First-principles data

With DFT-HSE06, we obtain for a N substitutional on Se (site 4 of 5) in a sheet of Pt4S3Se5 (6.67% N doping) (remark: doubtful) a work function of 5.47 eV. With r²SCAN+rVV10, we obtain for a Ni substitutional on Cr (site 1 of 2) in CaCr2HfO6 [R3] (1 out of 8) (remark: doubtful: it includes the strain energy of another functional's geometry) a substitution energy of 3.71 eV. Calculations on Rh2Pt7 [P-31m] with PBEsol+DMFT yield a largest lasting moment of a d shell in the paramagnet of 0.275 μB and a largest instantaneous moment of a d shell of 1.317 μB. With DFT-PBEsol, we obtain for Ba5SeS3Te [Imm2] an energy of formation of -2.01 eV per atom. With DFT-PBEsol, we obtain for a neutral N vacancy in In3NAsSb [Cm] (36-atom cell, from the pure elements) a defect formation energy of -0.07 eV. With DFT-r2SCAN, we obtain for a Ba substitutional on La in La2ScIr4Ga3 [C222] (1 out of 6) a lattice constant a of 6.028 Å, a lattice constant b of 6.031 Å, a lattice constant c of 10.84 Å, a mean distance from the doped site to its 17 nearest neighbours of 3.420 Å and a change in volume per atom of 0.865 %. With DFT-PBEsol, we obtain for the (100) surface of Au4Cu3 [I4/mmm] (5.8 Å film) (remark: doubtful) a density of states within about 0.2 eV of the Fermi level of 0.261 states/eV per atom. With DFT-PBEsol, we obtain for a Ni substitutional on Co in CaRuCoSi2 [I-4m2] (1 out of 5) a substitution energy of -0.25 eV. Calculations on the (100) face of CaMgPt2Al [I-4m2] (slab thickness = 8.2 Å) with DFT-PBEsol (remark: doubtful) yield a density of states within about 0.2 eV of the Fermi level of 0.358 states/eV per atom. With r²SCAN+SOC, we obtain for the (10-10) face of Au5Ag [P-62m] (slab thickness = 12.9 Å) (remark: doubtful: it includes the strain energy of another functional's geometry) a surface energy of 1.11 J/m². With vdW-DF3-opt1, we obtain for a (010) film of W4B3 (about 8 Å thick) a density of states within about 0.2 eV of the Fermi level of 0.575 states/eV per atom. Calculations on SrRhIrGe2 [I-4m2] with DFT-PBEsol yield a density of states within about 0.4 eV of the Fermi level of 0.318 states/eV per atom. Calculations on a neutral vacant Mg site in MgTi2Rh3 [P4/mmm] (24-site supercell) with HSE12s yield a density of states within about 0.4 eV of the Fermi level of 0.425 states/eV per atom. With DFT-r2SCAN, we obtain for Ca substituting for Sc in ScAlO3 perovskite [Pnma] (1 in 8) (remark: doubtful: the moment doesn't fit the electron count, so bands are partly filled on this k-mesh) a theoretical widest gap near the Fermi level of 5.067 eV and a theoretical gap between filled and empty levels of 0.000 eV. With HISS, we obtain for a (10-10)-oriented slab of Hf3RhPd2Al3 (roughly 12 angstroms thick, using the ordered phase's crystallographic axes) a density of states within about 0.2 eV of the Fermi level of 0.498 states/eV per atom. Calculations on Au4Si [I-42m] with DFT-r2SCAN yield a lattice constant a of 5.707 Å, a lattice constant c of 5.534 Å, a density of 15.03 g/cm³, a mean distance to the nearest neighbour of 2.493 Å and a shortest distance between two atoms of 2.493 Å.